Simulation summary

Task: estimate the scalar-relativistic r2SCAN result for the Mo + Ta system (two neutral atoms in free space) (positive sign corresponds to δ+ on Ta, lowest electronic state obtained).
Answer: dipole moment with the atoms 0.8 Å apart -0.79 D, dipole moment with the atoms 0.9 Å apart -0.25 D, dipole moment with the atoms 1 Å apart -0.09 D, dipole moment with the atoms 1.1 Å apart -0.16 D, dipole moment with the atoms 1.2 Å apart -0.46 D and dipole moment with the atoms 1.3 Å apart -0.91 D